{"compound": "Ba2GaSn2", "space_group": "C2/m", "method": "HSE06", "theoretical band-gap energy [eV]": 0.00}
{"compound": "LuRuO4", "space_group": "P21/c", "method": "r2SCAN", "E_f [eV per atom]": -2.28}
{"compound": "rhombohedral Ce2TeF4", "space_group": "R-3m", "method": "r²SCAN+U", "effective mass of holes in the a–b plane [m0]": 0.61}
{"compound": "YMgRhPd", "space_group": "F-43m", "method": "r2SCAN", "DOS at the Fermi level [per eV per atom]": 0.50}
{"compound": "tetragonal silver zinc indium telluride (AgZn2InTe4)", "space_group": "I-42m", "method": "r²SCAN+rVV10", "average electron effective mass [m0]": 0.10}
{"compound": "SrPdGe2", "space_group": "R-3m", "method": "r2SCAN", "bare plasma frequency ω_pl [eV]": 4.47, "RMS Fermi velocity [×10⁵ m/s]": 7.94, "interconnect figure of merit ρλ [×10⁻¹⁶ Ω m²]": 20.1, "lowest Drude plasma frequency [eV]": 3.31, "maximum plasma frequency [eV]": 4.94, "resistivity–mean free path product along the best axis [×10⁻¹⁶ Ω m²]": 16.7}
{"compound": "monoclinic InCmCl6", "space_group": "C2", "method": "r²SCAN+rVV10", "mean Bader charge on indium atoms [e]": 1.74, "average Bader charge of Cm [e]": 2.07, "mean Bader charge on chlorine atoms [e]": -0.64}
{"compound": "tetragonal Ti2Co2RhIrAl2", "space_group": "P-4m2", "method": "r2SCAN", "net magnetization [μB per atom]": 0.01}
{"compound": "tetragonal manganese nickel germanide (MnNi9Ge2)", "space_group": "P4/mmm", "method": "r2SCAN", "CIE L*": 84, "CIE 1976 a* coordinate": -1, "b* value": 5, "CIE 1976 a,b chroma": 5}
{"compound": "orthorhombic Cs3CrSe2S2", "space_group": "Fmm2", "method": "r²SCAN+rVV10", "V/N [Å^3/atom]": 36.1}
{"compound": "monoclinic rubidium silver palladium chloride (Rb2Ag2PdCl6)", "space_group": "C2/m", "method": "r²SCAN+rVV10", "electron effective mass along [010] [m0]": 1.4, "electron m* (∥ c) [m0]": 11}
{"compound": "SrCr3Ti4O12", "space_group": "Im-3", "method": "r²SCAN+U", "per-atom electron population of the occupied Cr(3d) states": 4.4, "centre of gravity of the occupied Cr 3d states with respect to the top of the valence band [eV]": -1.40, "per-atom electron population of the occupied Ti(3d) states": 1.9, "centre of gravity of the occupied Ti 3d states with respect to the top of the valence band [eV]": -5.28, "per-atom electron population of the occupied O(2p) states": 5.0, "centre of gravity of the occupied O 2p states with respect to the top of the valence band [eV]": -4.47}
{"compound": "tetragonal Ca2Pd3CuAl4 intermetallic", "space_group": "P-4m2", "method": "r2SCAN", "spectral width of the hyperbolic regime [eV]": 0.00, "mean imaginary part of the interband dielectric function from 800 to 2500 nm": 47}
{"compound": "orthorhombic YGa2 intermetallic", "space_group": "Imma", "method": "r2SCAN", "C_abs/V of a small sphere in water (400–700 nm) [μm²/μm³]": 11, "C_abs/V of a small sphere in water (700–1350 nm) [μm²/μm³]": 5.9}
{"compound": "orthorhombic GeNb3Te6", "space_group": "Pnma", "method": "r²SCAN+rVV10", "D(E_F) with spin-orbit interaction [per eV per atom]": 0.33}
{"compound": "Na2SrPbCl6", "space_group": "R3", "method": "r²SCAN+rVV10", "energy above hull (E_hull) [meV per atom]": 50, "cohesive energy [eV per atom]": 3.65, "mass per unit volume [g/cc]": 3.31, "heat of formation with spin-orbit effects included [eV per atom]": -2.096}
{"compound": "cubic ZrPdAgZn intermetallic", "space_group": "F-43m", "method": "r2SCAN", "remark": "metallic, and in good metals electrons carry most of the heat", "bulk-to-shear modulus ratio": 7.36, "speed of longitudinal sound waves [km/s]": 4.21, "v_t [km/s]": 1.43, "average sound velocity [km/s]": 1.62, "Θ_D [K]": 188, "minimum phonon thermal conductivity [W m⁻¹ K⁻¹]": 0.60}
{"compound": "monoclinic Bi2TeO5", "space_group": "P21/c", "measured": "Bi2TeO5 (smirnite, Aem2): refractive index 2.35 (at 589 nm, least principal value)", "method": "r²SCAN shifted to the HSE06 gap", "long-wavelength index of refraction": 2.29, "ε_inf": 5.24, "n(589 nm)": 2.40, "long-wavelength birefringence": 0.107, "birefringence at 589 nm": 0.136, "reciprocal dispersive power": 14}
{"compound": "tetragonal CrFe2Ni intermetallic", "space_group": "I4/mmm", "method": "r2SCAN", "11 component of the elastic stiffness tensor in Voigt notation [GPa]": 233, "12 component of the elastic stiffness tensor in Voigt notation [GPa]": 167, "13 component of the elastic stiffness tensor in Voigt notation [GPa]": 95.5, "33 component of the elastic stiffness tensor in Voigt notation [GPa]": 236, "44 component of the elastic stiffness tensor in Voigt notation [GPa]": 119, "66 component of the elastic stiffness tensor in Voigt notation [GPa]": 174}
{"compound": "Rb2NaInI4", "space_group": "P2/m", "method": "r²SCAN+rVV10", "per-atom electron population of the occupied Rb(4p) states": 6.0, "centre of gravity of the occupied Rb 4p states with respect to the top of the valence band [eV]": -10.72, "per-atom electron population of the occupied In(5s) states": 2.0, "centre of gravity of the occupied In 5s states with respect to the top of the valence band [eV]": -2.56, "per-atom electron population of the occupied In(5p) states": 1.0, "per-atom electron population of the occupied I(5p) states": 5.6}
{"compound": "triclinic C34H32CoN6O6", "space_group": "P-1", "method": "r²SCAN+rVV10", "cobalt site moment [Bohr magnetons]": 2.60}
{"compound": "SrAgBeF5", "space_group": "Cmcm", "method": "r2SCAN", "per-atom electron population of the occupied Ag(4d) states": 9.9, "centre of gravity of the occupied Ag 4d states with respect to the top of the valence band [eV]": -1.36, "per-atom electron population of the occupied F(2p) states": 5.7, "centre of gravity of the occupied F 2p states with respect to the top of the valence band [eV]": -4.28}
{"compound": "SrCu4AsP2", "space_group": "P4/mmm", "method": "r2SCAN", "bare plasma frequency ω_pl [eV]": 4.06, "RMS Fermi velocity [×10⁵ m/s]": 5.76, "interconnect figure of merit ρλ [×10⁻¹⁶ Ω m²]": 18.5, "lowest Drude plasma frequency [eV]": 3.96, "maximum plasma frequency [eV]": 4.25, "resistivity–mean free path product along the best axis [×10⁻¹⁶ Ω m²]": 16.6}
{"compound": "christelite (Cu2Zn3(SO4)2(OH)6·4H2O)", "method": "r2SCAN", "bulk-to-shear modulus ratio": 2.40, "speed of longitudinal sound waves [km/s]": 4.58, "v_t [km/s]": 2.37, "average sound velocity [km/s]": 2.65, "Θ_D [K]": 377, "minimum phonon thermal conductivity [W m⁻¹ K⁻¹]": 1.2}
{"compound": "Ba4FeGa2S6F4", "space_group": "Pnma", "method": "r2SCAN", "iron site moment [Bohr magnetons]": 3.48}
{"compound": "monoclinic Sc6Se5S", "space_group": "C2/m", "method": "r2SCAN", "44 component of the elastic stiffness tensor in Voigt notation [GPa]": 62.6, "55 component of the elastic stiffness tensor in Voigt notation [GPa]": 62.8, "66 component of the elastic stiffness tensor in Voigt notation [GPa]": 48.7, "15 component of the elastic stiffness tensor in Voigt notation [GPa]": -13.7, "25 component of the elastic stiffness tensor in Voigt notation [GPa]": 13.6, "35 component of the elastic stiffness tensor in Voigt notation [GPa]": 0.9}
{"compound": "triclinic gadolinium molybdenum oxide (GdMo16O44)", "space_group": "P1", "method": "r²SCAN+U", "45 component of the elastic stiffness tensor in Voigt notation [GPa]": 2.1, "46 component of the elastic stiffness tensor in Voigt notation [GPa]": -1.8, "56 component of the elastic stiffness tensor in Voigt notation [GPa]": 0.6}
{"compound": "tetragonal chromium molybdenum oxide (Cr2MoO6)", "space_group": "P42/mnm", "method": "r²SCAN+U", "m_e* in the ab plane [m0]": 1.4, "electron m* (∥ c) [m0]": 1.5}
{"compound": "trigonal sodium tin phosphide (NaSnP)", "space_group": "P3m1", "method": "r²SCAN+rVV10 shifted to the HSE06 gap", "long-wavelength index of refraction": 3.07, "ε_inf": 9.41, "n(589 nm)": 3.96, "long-wavelength birefringence": 0.391, "birefringence at 589 nm": 0.421, "direct absorption onset at α = 1 μm⁻¹ [eV]": 2.09}
{"compound": "CsCaSbI6", "space_group": "P312", "method": "r²SCAN+rVV10", "mean Cs Bader volume [Å^3]": 41.5, "mean Ca Bader volume [Å^3]": 14.6, "mean Sb Bader volume [Å^3]": 23.2, "mean I Bader volume [Å^3]": 55.5}
{"compound": "rhombohedral YFe intermetallic", "space_group": "R-3m", "method": "r²SCAN+rVV10", "unscreened Drude ħω_p [eV]": 3.30, "minimum principal-axis bare plasma energy ħω_p,min [eV]": 2.65, "ħω of the lowest plasmon [eV]": 12.65, "solar absorptance of an opaque sample [%]": 48, "visible transmittance T_vis at a film thickness of 10 nm [%]": 25, "spectral width of the hyperbolic regime [eV]": 0.00}
{"compound": "orthorhombic Rb5PSe4Cl2", "space_group": "Amm2", "method": "r²SCAN+rVV10 shifted to the HSE06 gap", "refractive index n along [100] at λ = 589 nm": 1.88, "refractive index n_b at 589 nm": 1.89, "refractive index along the c axis at 589 nm": 1.88}